Simulation summary

According to r²SCAN, Ar trapped at a vacancy of Si in CoSi2 in Fm-3m (Ar next to 4 Co and 6 Si) has a shortest Ar-Co interatomic distance of 2.38 Å, a shortest Ar-Si interatomic distance of 2.83 Å and an Ar–vacancy distance (vacancy on the nearest ideal Si site) of 0.00 Å. At the r²SCAN level, P interstitial migration in orthorhombic TiSi in Pnma (highest saddle point for 3D diffusion, P coordinated by 3 Si and 3 Ti, host Ti displaced from lattice sites) shows a lower P vibrational frequency ħω normal to the jump path in a rigid host lattice of 47 meV and a higher vibrational energy ħω of P perpendicular to the migration path (host atoms fixed) of 68 meV. According to RPBE, Mg migration along the Σ5 (310)[001] symmetric tilt grain boundary in fcc Rh (remark: the same calculation in r2SCAN missed its lab check) has a migration energy of the Mg–vacancy pair on Rh sites along [1-30] of 1.31 eV and a Mg interstitial(cy) migration barrier along [1-30] of 0.96 eV. According to r²SCAN, a Ga atom (bonded to 4 O; 3.90 Å from the defect) at interstitial H (charge +1; as a hydroxyl; nearest metals Ga at 2.5 Å, Ga at 2.6 Å, Ga at 2.6 Å, Ga at 3.1 Å and Ga at 3.2 Å) in a-In–Ga–Zn–O with cation ratio In:Ga:Zn = 1:4:1 (remark: such values missed their lab check; a learned potential made the glass) has a ⁷¹Ga NMR quadrupolar coupling parameter C_Q of 16.6 MHz and an EFG tensor asymmetry of 0.17. According to ωB97M-V//ωB97X-D3(BJ) (ωB97X-V for some structures), the post-reaction complex of the gas-phase protolysis Mo(CH3O)2F4 + CH3OH → Mo(CH3O)3F3 + HF (multiplicity = 1) (remark: not checked against measurements) has an enthalpy at 298 K with respect to the infinitely separated reactants of -38.1 kJ mol⁻¹. At the HSE06 on r2SCAN+rVV10 geometries level, 16-formula-unit rock-salt MgO supercell with 1 Ge_Mg and 1 V_Mg (space group I4/mmm, lowest-energy configuration sampled, fully relaxed at zero pressure) (remark: not checked against measurements) shows a calculated band gap E_g of 6.09 eV. At the r²SCAN level, an O atom (neighbours Ga at 1.80 Å (which has 4 O), Ga at 1.98 Å (5 O), In at 2.19 Å (4 O); 2.37 Å from the defect) at an O vacancy with one H 2.8 Å away (charge 0; as H on metal; the missing O was bonded to 1 In and 2 Ga; the metals nearest to the vacant site are Ga at 2.1 Å, In at 2.2 Å, Ga at 2.6 Å, In at 2.8 Å and Ga at 3.2 Å) in amorphous In-Ga oxide (In:Ga = 1:5) (remark: a learned potential made the glass; this form is never the stable one in HSE06) shows a s-channel spin population in the atom's projector augmented-wave sphere of 0.004 electrons and a p-projected spin density integrated over the atomic PAW sphere of 0.060 electrons. According to r²SCAN, a complex of a N dopant on an O site and a La dopant on a Hf site in hafnon (HfSiO4) (most stable configuration of each charge state) (remark: the pair may not be bound; not checked against measurements) has an ε(−/0) − E_v of 1.30 eV, a shift per unit pressure of the (0/-1) defect level measured from the valence band edge, E_T − E_V of 0 meV/GPa and a pressure derivative of the (0/-1) level depth below the conduction-band minimum of 24 meV/GPa. According to HSE06 on r2SCAN geometries, an O atom (bonded to 1 In and 2 Ga; 2.56 Å from the defect) at an O vacancy holding two H (charge 0; as two H on metals; the missing O was bonded to 4 In; nearest metals In at 2.2 Å, In at 2.2 Å, In at 2.3 Å, In at 2.4 Å and Ga at 3.7 Å) in a-In-Ga-O (cation ratio In:Ga = 2:1) (remark: such values missed their lab check; a learned potential made the glass) has a ¹⁷O C_Q of 5.41 MHz. According to DD-PBE0 on HSE06 geometries, a complex of an O interstitial and a Si dopant on a Hf site in orthorhombic HfO2 in Pca21 (charge -1, spin 1/2, about C1 symmetry, nucleus: Hf with 7 O at 2.03 to 2.21 Å, 3.42 Å from the atom with the most spin) (remark: this charge is never the stable one; the electron may be partly the host's own; the isotropic part lacks core polarization) has an isotropic hyperfine coupling constant of ¹⁷⁷Hf of -8.71 MHz and a ¹⁷⁷Hf anisotropic hyperfine parameter b (A∥ = a + 2b) of 1.32 MHz. According to r2SCAN+rVV10, a gain peak (mostly the O-H stretch of weakly hydrogen-bonded OH bonded to Si) in the infrared difference spectrum (after less before, reacting groups only, field normal to the surface, 20 cm-1 line width) of the step O-HfI3* + H → O-HfI2* + HI (earlier: HfI4 binds at O-H and loses I as HI) on α-cristobalite SiO2(101) with 4.9 single silanols per nm² (1.6 nm² cell) (remark: not checked against measurements; the product may have lower forms) has an IR intensity increase ΔI per cell, as one line of the same peak height of 160 km/mol. According to r2SCAN ΔSCF on r2SCAN+rVV10 geometries, an O atom (bonded to C and Si, and to Ge of the surface) of intact adsorbed Si(OEt)4 on p(2×2) asymmetric-dimer reconstruction of clean Ge(100) (surface coverage 0.78 nm⁻²) (remark: not checked against measurements) has an O 1s CLS (ref. O bonded to C and Si in Si(OEt)4 gas) of 0.37 eV, an initial-state part of the O 1s shift (relative to O bonded to C and Si in gaseous Si(OEt)4) of 2.59 eV and a final-state (screening) part of the O 1s shift (relative to O bonded to C and Si in gaseous Si(OEt)4) of -2.22 eV.